Within r2SCAN, off-center F on Ni's site in Ni2Al3 (P-3m1) (remark: not checked against measurements; a lower pair with a displaced host atom isn't counted) is found to have a formation energy above that of the most favorable F site, at the Ni-rich extreme where the formation energy of a native defect falls to zero of 0.27 eV.